Calculated properties

Formula & Symmetry & Case & expt. & Theory & Remark & Result \\
\hline
TaSnPtS$_{6}$ (tantalum tin platinum sulfide) & No. 1 & vanadium substitutional on Ta, substituted fraction x = 1/4 & - & r²SCAN & doubtful: it includes the strain energy of another functional's geometry & energy of substitution -0.90 eV \\
Fr$_{2}$TlTaO$_{4}$ (francium thallium tantalum oxide) & No. 44 & S substitutional on O (5-fold site), with 25% sulfur & - & LDA & - & computed width of the largest electronic gap close to E$_{F}$ 3.009 eV; computed highest occupied to lowest unoccupied eigenvalue gap 3.009 eV \\
SmCoSb$_{2}$ (samarium cobalt antimonide) & No. 129 & - & - & r²SCAN & - & volume 23.9 Å³/atom \\
W4S4TeSe3 & Cm & - & - & HSE06+D3(BJ) & doubtful: it includes the strain energy of another functional's geometry & energy relative to the composition-weighted average of WSSe and WSTe in their P$\bar{6}$m2 forms 1.951 meV/atom \\
intermetallic BaSn$_{3}$ & No. 194 & (0001) face, 8.1 Å slab & - & r²SCAN & doubtful & density of states within about 0.2 eV of the Fermi energy 0.712 states/eV per atom \\
Mg2RuIn & P63/mmc & - & - & r²SCAN & - & density of states within about 0.4 eV of the Fermi energy 0.508 states/eV per atom \\
intermetallic CoPtCu$_{2}$ & No. 99 & (110) face, 3.8 Å slab & - & HISS & - & magnetization M 0.60 μ_B/atom \\
intermetallic Zr$_{2}$CoAl$_{8}$ & No. 123 & neutral Zr self-interstitial, 33-atom cell, chemical potentials of the pure elements & - & HSE06 & doubtful: it includes the strain energy of another functional's geometry & defect formation energy 1.76 eV \\
GaCuO$_{2}$ (gallium copper oxide) & No. 63 & - & GaCuO2 (delafossite): optical gap 3.6 eV (direct absorption edge) & HSE06 & - & computed band gap 2.43 eV \\
La$_{6}$Ge$_{2}$AsTe$_{3}$ & No. 2 & neutral La vacancy (next to 2 As, 1 Ge and 3 Te), 36-atom cell, chemical potentials of the pure elements & - & LDA & doubtful: it includes the strain energy of another functional's geometry & defect formation energy 4.43 eV \\
Ag2AlGaS2Te2 & C2 & - & - & LDA & doubtful: it includes the strain energy of another functional's geometry & energy relative to the composition-weighted average of AgGaSTe and AgAlSTe in their I212121 forms 0.384 meV/atom \\
intermetallic TiMo$_{3}$ & No. 11 & (010) face, 8.8 Å slab & - & LDA & - & E$_{vac}$ − E$_{F}$ 4.37 eV \\
LaNi$_{2}$SbC & No. 63 & - & - & HSE03 & - & density of states within about 0.4 eV of the Fermi energy 0.561 states/eV per atom \\
ZrS$_{2}$ (zirconium sulfide) & No. 166 & sheet, 2-layer & - & HISS & - & electron effective mass m* 0.48 m0 \\
intermetallic Mg$_{2}$LaPt$_{2}$ & No. 139 & (100) face, 10.2 Å slab & - & HSE06 & doubtful & density of states within about 0.2 eV of the Fermi energy 0.303 states/eV per atom \\
intermetallic MgRh$_{2}$Bi$_{4}$ & No. 166 & (10$\bar{1}$1) face, 3.9 Å slab & - & MACE-MPA-0 (machine-learned potential) & - & specific surface energy 0.45 J/m2 \\
Al$_{4}$GaNP$_{4}$ & No. 44 & - & - & PBEsol+D3(BJ) & doubtful: it includes the strain energy of another functional's geometry & energy relative to the composition-weighted average of Ga$_{5}$NP$_{4}$ and Al$_{5}$NP$_{4}$ in their Imm2 forms 22.06 meV/atom \\
TiSnSe$_{4}$ (titanium tin selenide) & No. 12 & sheet, 1-layer & - & HSE12 & doubtful: the cells may differ in a second way, such as a distortion that only some of them made, so their differences needn't come from the stated change & E$_{vac}$ − E$_{F}$ 6.15 eV \\
L10 AuCu & No. 123 & Sc substitutional on Cu, substituted fraction x = 1/16 & - & HSE12s & doubtful: it relaxed to a cell whose proportions differ from the given one's by over 8% & density of states within about 0.4 eV of the Fermi energy 0.250 states/eV per atom \\
intermetallic ScTi$_{2}$Fe$_{3}$ & No. 123 & (110) face, 12.5 Å slab & - & r²SCAN & doubtful & magnetization M 0.39 μ_B/atom \\
InGa$_{3}$N$_{2}$As$_{2}$ & No. 156 & (11$\bar{2}$0) face, 7.2 Å slab & - & HSE06 & - & computed lowest direct band-gap energy E$_{dir}$ 1.203 eV \\
intermetallic Ti$_{2}$WAl & No. 123 & (110) face, 6.8 Å slab & - & r²SCAN & - & density of states within about 0.2 eV of the Fermi energy 1.161 states/eV per atom \\
Co$_{2}$N (cobalt nitride) & No. 162 & (11$\bar{2}$0) face, 6.9 Å slab & - & PBEsol & doubtful & E$_{vac}$ − E$_{F}$ 4.42 eV \\
intermetallic Au$_{4}$Ag$_{2}$Sn$_{3}$ & No. 12 & - & - & HSE06 & - & density of states within about 0.4 eV of the Fermi energy 0.260 states/eV per atom \\